DFT results

Calculations on the ligand redistribution ReF6(g) + AlH(CH3)2(g) → ReHF5(g) + Al(CH3)2F(g) with ωB97M-V//ωB97X-D3(BJ) (remark: not checked against measurements; strong spin-orbit coupling is left out) yield an enthalpy of reaction at 298 K of -113.1 kJ mol⁻¹, a molar Gibbs energy change on reaction at 100 °C and a pressure of 1 bar of -122.7 kJ mol⁻¹, a molar Gibbs energy change on reaction at 200 °C and a pressure of 1 bar of -125.2 kJ mol⁻¹, a molar Gibbs energy change on reaction at 300 °C and a pressure of 1 bar of -127.7 kJ mol⁻¹ and a molar Gibbs energy change on reaction at 400 °C and a pressure of 1 bar of -130.1 kJ mol⁻¹.
Calculations on acid hydrolysis of the Ta–O bond in the Ta2O5 cluster model TaO(OH)2-OTaO(OH)2 by aqueous H3O⁺ (2 further explicit waters, etchant at 1 mol/L, hydrolysis) with LC-ωPBE-D3(BJ)/SMD//B3LYP-D4 (remark: this method missed its lab check; includes the metal's uptake of water; the metal may hold too few waters; forms with a further bridge, which can be much lower, were left out) yield a relative Gibbs energy of the pre-reactive complex (25 °C, separated reactants as zero) of -85.8 kJ mol⁻¹.
Calculations on a vacant In site near the interface of Al2O3 with In-terminated InP(001) (1.2 Å into the InP from interface 1, the upper cation-terminated (001) face of InP against Al2O3, at a site bonded to 2 O + 2 P) with TASK (remark: one site in one model; the defect moves or rebonds away from this site; includes a wider rearrangement of the stack; not converged with the cell's size; the same calculation in HSE06 missed its lab check) yield an effective correlation energy U_eff at charge state 0 of -0.56 eV.
Calculations on dissociation of adsorbed SiHCl3 into SiHCl2* and Cl* on Si-terminated CoSi2(111) bearing 1.8 PF3 per nm² (1.12 nm² cell) with harmonic transition-state theory on rev-vdW-DF2 (remark: this method missed its lab check on clean surfaces' barriers) yield a decadic logarithm of the forward rate coefficient in s⁻¹ at 200 °C of -0.1, a decadic logarithm of the forward rate coefficient in s⁻¹ at 300 °C of 2.1, a decadic logarithm of the forward rate coefficient in s⁻¹ at 400 °C of 3.6, a log10 of the reverse rate constant in s⁻¹ at 300 °C, per site at unit coverages of -2.8 and a decadic logarithm of the reactive sticking coefficient at 300 °C in the absence of blocking by the layer of -10.0.
Calculations on one NO molecule on free-standing monolayer h-BN with a ten-atom hole (two fused rings) whose 8 rim atoms each carry one H (the relaxed defect's two sides differ, and one is called the upper, at the transition state for passing through) with HSE06-D3(BJ) on r²SCAN+rVV10 geometries yield a total magnetic moment of 1 μB and a calculated Γ–Γ electronic gap with 94 membrane atoms per supercell of 2.81 eV.
With r2SCAN, we obtain for an excess helium atom in a-Ta4N5 (in one cell, at the most stable site, with nearby atoms N 2.39, N 2.48, N 2.50, N 2.51, N 2.52, Ta 2.57, Ta 2.93, Ta 2.96, Ta 3.08, Ta 3.24 Å away, without zero-point energy) (remark: not checked against measurements; a learned potential made the glass) a solution energy at the most stable site per atom, relative to He gas of 0.65 eV.
With rev-vdW-DF2, we obtain for HCOOH adsorbed on Ru(10-15) precovered with 1.2 dmpd per nm² (1.69 nm² cell, dmpd: 2,4-dimethylpentadienyl) a shortest O-Ru distance (adsorbate O, surface Ru) of 2.03 Å, a shortest C-Ru distance (adsorbate C, surface Ru) of 2.13 Å, a longest O-C bond length in the adsorbate of 1.45 Å, a d_C–H of the adsorbed species of 1.10 Å and a d_O–H of the adsorbed species of 0.98 Å.
Calculations on an S-decorated O vacancy near the Al2O3 interface on the As-terminated In0.5Ga0.5As(001) surface (1.0 Å into the amorphous Al2O3 from interface 1, the upper As-terminated (001) face of In0.5Ga0.5As against Al2O3) with HSE06 (remark: one site in one model) yield a total spin magnetisation in charge state 0 of 0.00 μB, a shortest bond length of the S atom, to Al, charge state 0 of 2.192 Å and an IAO partial charge on S (charge state 0) of -0.43 e.
Calculations on the Langmuir–Hinshelwood step Co(tmeda)(C2H5)Cl* + H* → Co(tmeda)Cl* + C2H6* on Co(0001) (tmeda: tetramethylethylenediamine) with r²SCAN+rVV10//rev-vdW-DF2 (remark: the same calculation in rev-vdW-DF2 missed its lab check; its magnetic state may differ from rev-vdW-DF2's; the barrier may be far too high, as the path may not begin at the reactant's lowest pose; further bonds break past the saddle) yield a barrier height from the separately adsorbed reactants of 1.45 eV.
Calculations on the gas-phase silylation reaction SiH2I2 + Si2Cl6 → SiH2ISiCl3 + SiCl3I with transition-state theory with Eckart tunneling on ωB97M-V//ωB97X-D3(BJ) (remark: not checked against measurements; a lower saddle may exist) yield a base-10 logarithm of the limiting high-pressure rate constant k∞ in cm³ molecule⁻¹ s⁻¹ at 100 °C of -55.6, a base-10 logarithm of the limiting high-pressure rate constant k∞ in cm³ molecule⁻¹ s⁻¹ at 200 °C of -47.1, a base-10 logarithm of the limiting high-pressure rate constant k∞ in cm³ molecule⁻¹ s⁻¹ at 300 °C of -41.6 and a base-10 logarithm of the limiting high-pressure rate constant k∞ in cm³ molecule⁻¹ s⁻¹ at 400 °C of -37.7.
With r²SCAN-D4//ωB97X-D3(BJ), we obtain for the gas-phase abstraction ZrF4 + GeH3 → ZrF3 + GeH3F (remark: the same calculation in ωB97M-V missed its lab check on transition metals' reaction enthalpies) an enthalpy of reaction at 298 K of 130.1 kJ mol⁻¹.
Calculations on the surface reaction CH3CNCH3* → CH3NCCH2* + H* over η2-CuAl(001) (Al/Cu termination, b < c < a setting) with RPBE//rev-vdW-DF2 yield an ETS − EIS, with the adsorbed reactant as initial state of 1.30 eV.
With PBEsol ΔSCF on r²SCAN+rVV10 geometries, we obtain for a surface Hf atom (bonded to 5 O and N, and to O of the adsorbate; 1.2 Å below the adsorbate-free surface's top heavy atom) beside reacted hexafluoroacetylacetone (enol) (split into C5HF6O2 (on Hf) and H (on O)) on HfO2(001) (monoclinic, aminated, 3.8 bridging NH2 + 3.8 bridging OH per nm²) (coverage 0.95 per nm²) (remark: its lab check passed, but had no case like this; the surface is metastable, as it has a lower form; other products may be lower; less sure for a transition metal in a compound) a XPS chemical shift of Hf 4f7/2 from the substrate component of 0.23 eV.
Calculations on oxygen interstitial near the interface between orthorhombic Hf0.5Zr0.5O2(100) and amorphous Al2O3 (4.7 Å into the orthorhombic Hf0.5Zr0.5O2 from interface 2, bonded to 1 Hf + 2 Zr at charge 0, bonded to 2 Hf + 2 Zr at charge -2) with HSE06 (remark: one site in one model; the defect moves or rebonds away from this site) yield a total spin magnetisation in charge state 0 of 0.00 μB, a shortest bond length of the O atom, to Zr, charge state 0 of 2.027 Å and an IAO partial charge on O (charge state 0) of -0.79 e.
With r2SCAN, we obtain for the nitrogen–hydrogen complex (N_As–H_i) in gallium arsenide (charge 0, C3v symmetry, local vibrational mode: the highest of 4, mainly a stretch of N-H) a change in harmonic wavenumber upon deuteration at the defect's H site of -777.0 cm⁻¹, a H/D wavenumber ratio in the harmonic approximation on deuteration of the defect of 1.368 and a Δω_harm (¹⁴N → ¹⁵N at the defect N) of -6.4 cm⁻¹.
Calculations on germanium-doped, cation-deficient ZnO, hexagonal BN-like polymorph with planarity enforced, 2.08% dopant and 2.08% compensating vacancies on cation sites (stress-free, one quasi-random Zn46GeO48 cell) with r²SCAN+rVV10 (remark: not checked against measurements) yield an a lattice parameter of 3.413 Å and a c-axis length of 4.437 Å.
With HSE06, we obtain for the tantalum–oxygen complex (Ta_Hf–O_i) in ordered Hf0.5Zr0.5O2 in No. 7 (an ordered alloy, in its lowest form at each charge) (remark: not checked against measurements) a formation energy change ΔE_form at the VBM for defect charge +1 and a -1.5% hydrostatic change in cell volume of 56 meV, a formation energy change ΔE_form at the VBM for defect charge +1 and a +1.5% hydrostatic change in cell volume of -67 meV, a formation energy at -2% (001) biaxial strain relative to the unstrained crystal, charge state +1, Fermi level at the valence band maximum of -73 meV, a formation energy at +2% (001) biaxial strain relative to the unstrained crystal, charge state +1, Fermi level at the valence band maximum of 27 meV, a ΔE^f (q = +1, EF = Ev, σ ∥ [100], ε = -1%) of 29 meV and a ΔE^f (q = +1, EF = Ev, σ ∥ [100], ε = +1%) of -32 meV.
Calculations on the yttrium–vacancy complex (Y_Al–V_O) in alpha-alumina in No. 167 (net spin 1 μB at charge -1 and 0 μB at charge -2) with DD-r²SCAN (remark: the spin is unsure; a lower electronic state was found; such values missed their lab check) yield a lattice relaxation energy in charge state -1, starting from the relaxed structure of charge state -2 of 1.27 eV, a Huang–Rhys factor in charge state -1, starting from the geometry of charge state -2 of 21, a ħΩ (charge -1, -1/-2 configuration coordinate) of 52 meV, a lattice relaxation energy in charge state -2, starting from the relaxed structure of charge state -1 of 1.23 eV, a Huang–Rhys factor in charge state -2, starting from the geometry of charge state -1 of 20 and a ħΩ (charge -2, -1/-2 configuration coordinate) of 52 meV.
With r2SCAN, we obtain for migration of the silver interstitial in ditungsten nitride in No. 141 a silver Bader net charge in the minimum-energy state of -0.60 e, a local magnetic moment on Ag in the most stable configuration of 0 μB, a defect relaxation volume in the ground state of 26.5 Å^3, a minimum Ag-W distance in the ground state of 2.38 Å and a minimum Ag-N distance in the ground state of 2.75 Å.
With HSE06, we obtain for Ba on B's site in cubic BAs in F-43m a nearest-neighbour distance dNN of Ba (neighbour: As), charge +1 of 2.57 Å, a Ba displacement from the ideal lattice site, charge state +1 of 0.94 Å, a nearest-neighbour distance dNN of Ba (neighbour: As), charge 0 of 2.62 Å, a Ba displacement from the ideal lattice site, charge state 0 of 0.93 Å, a nearest-neighbour distance dNN of Ba (neighbour: As), charge -1 of 2.68 Å and a Ba displacement from the ideal lattice site, charge state -1 of 0.92 Å.
With r2SCAN, we obtain for an O atom (bonded to 1 In and 2 Ga; 3.75 Å from the defect) at an O vacancy holding two H (charge +2; as one H on metal and a hydroxyl; the missing O was bonded to 2 In and 1 Ga; nearest metals Ga at 1.8 Å, In at 2.1 Å, In at 2.5 Å, Ga at 2.9 Å and Zn at 3.1 Å) in amorphous indium gallium zinc oxide with an atomic ratio of In:Ga:Zn = 2:3:1 (remark: such values missed their lab check; a learned potential made the glass) a ¹⁷O quadrupole coupling constant (C_Q) of 4.50 MHz and a quadrupolar asymmetry of 0.57.
With r²SCAN on HSE06 geometries, we obtain for the arsenic–manganese complex (As_N–Mn_Ga) in gallium nitride (charge +2, spin 1, about C3v symmetry, nucleus: Ga with 3 N at 1.92 Å and 1 As at 2.32 Å, 3.8 Å from the atom with the most spin, mean of 3 alike) a ⁶⁹Ga quadrupolar coupling constant CQ of 23.1 MHz and a spin density integrated over the atom's Voronoi cell of 0.007 electrons.
Calculations on atomic Cl adsorbed on Si-terminated PtSi(011) (axes b < a < c) precovered with 3.8 CH3 per nm² (1.58 nm² cell) with r²SCAN+rVV10//rev-vdW-DF2 (remark: the same calculation in rev-vdW-DF2 missed its lab check on clean surfaces) yield an adsorption energy, with more negative values meaning stronger binding of -4.09 eV and a change in adsorption energy relative to the clean surface (positive = weaker binding) of -0.09 eV.
Calculations on an ordered monolayer of the amine C8H19N (R-NH2 → RNH2*, R = octyl) on bare Ni(111) (5.5 molecules per nm², 2 per cell) with r²SCAN+rVV10 on rev-vdW-DF2 geometries (remark: not checked against measurements; uncertain by about 0.2 μB; not every molecule is bonded to the surface) yield a spin moment change Δms of the FM slab on coating of -0.2 μB per molecule.
With PBEsol, we obtain for the H adatom on the (111) surface of rhodium in No. 225 (unreconstructed, with the B step (close-packed, with a triangular microfacet), on the vicinal (332) surface with terraces 12.3 Å wide, one H per 8.0 Å of step, with H at the step, in an fcc hollow, bonded to 2 Rh of the step's edge and 1 Rh of the terrace) (remark: converged only to about 0.04 eV) a work function minus that of the bare surface of 0.05 eV.
Calculations on the aluminum–vacancy complex (Al_Si–V_N) in beta-silicon nitride (on the N site with 3 Si neighbours at a mean 1.74 Å, net spin 1 μB at charge -1 and 0 μB at charge -2) with DD-r²SCAN (remark: the pair isn't bound at some charges) yield an E(1−/2−) - E_VBM of 4.60 eV and an E_CBM - E(1−/2−) of 2.35 eV.
With rev-vdW-DF2//r²SCAN+rVV10, we obtain for hexafluorobutadiene adsorbed on fluorinated anatase TiO2(101), with 5.2 terminal F and 5.2 bridging F per nm² (coverage 0.86 per nm², intact) (remark: not checked against measurements; the gap nearly closes, so it's sensitive to the cell and method) an Ead (negative values indicate attraction to the surface) of -0.31 eV.
With HSE06, we obtain for Ni on Si's site near the interface of pseudomorphic Si0.75Ge0.25 on Si(001) (1.9 Å into the Si from interface 1, at a site bonded to 4 Si) (remark: one site in one model) a total spin magnetisation in charge state -2 of 2 μB, a shortest bond length of the Ni atom, to Si, charge state -2 of 2.240 Å, an IAO partial charge on Ni (charge state -2) of 0.57 e and a maximum Hirshfeld spin moment on a single atom (Ni), charge state -2 of 1.04 μB.
Calculations on an N dangling bond (backed by three Ga) with added F near the interface of SiO2 on the polar faces of GaN (1.1 Å into the GaN from interface 2, the N face, (000-1), of GaN against SiO2) with HISS (remark: one site in one model; a metastable level in HSE06; a lower structure may be missing; the passivant doesn't stay bonded at the defect; the defect moves or rebonds away from this site; the same calculation in HSE06 missed its lab check) yield an ε(0/-1) − E_VBM, GaN of 2.64 eV and an ε(-1/-2) − E_VBM, GaN of 2.68 eV.
Calculations on a Cl atom (in Cl3Hf; bonded to Hf, and to W of the surface) of the adsorbed product of the step HfCl4 → HfCl3* + Cl* on 0.5 ML O(3-fold hollow)/W(110)-(2×1) (coverage 0.88 per nm²) with r²SCAN ΔSCF on r²SCAN+rVV10 geometries (remark: its lab check passed, but had no case like this; the product may have lower forms) yield a BE(Cl 2p3/2) relative to the Fermi edge with single-line experimental calibration of 199.26 eV.
With HSE06 on r²SCAN geometries, we obtain for an O atom (bonded to 4 Zn; 3.97 Å from the defect) at interstitial H (charge +1; as a hydroxyl; nearest metals Zn at 2.3 Å, Zn at 2.4 Å, Zn at 2.5 Å, Zn at 2.5 Å and Zn at 2.8 Å) in amorphous In-Zn oxide (In:Zn = 1:5) (remark: such values missed their lab check; a learned potential made the glass) a ¹⁷O quadrupole coupling constant (C_Q) of -3.06 MHz.
Calculations on an O atom (bonded to 2 In, 1 Ga and 1 Zn at 1.90 to 2.15 Å) in a-InGaZnO4 model prepared by cooling at 3 K/ps (defect-free, quenched sample 6) with LAK on r²SCAN geometries (remark: such values missed their lab check; a learned potential made the glass) yield a ¹⁷O quadrupole coupling constant (C_Q) of -1.94 MHz.